formula  space group  method  remark  refractive index n (λ → ∞)  high-frequency dielectric constant ε∞  n(589 nm)  νd  direct absorption onset at α = 1 μm⁻¹ [eV]  calculated E_onset − Eg [eV]
Ba2DyBiO6  Fm-3m, cubic  r2SCAN shifted to the HSE06 gap  4f levels left out  2.02  4.07  2.07  27  4.28  0.51